DFT results

r2SCAN+rVV10 with HSE06 band edges gives a bilayer with Mo0.5W0.5Se2 on top of tin disulfide (remark: this method failed a lab check: barrier for holes) a barrier height for holes going from SnS2 to Mo0.5W0.5Se2 of -1.91 eV.
r2SCAN+rVV10 predicts that Pm-3m VRh3(110) on Ia-3 Y2O3(110) (remark: this method failed a lab check: work of separation) has an interfacial work of separation of 2.52 J/m^2.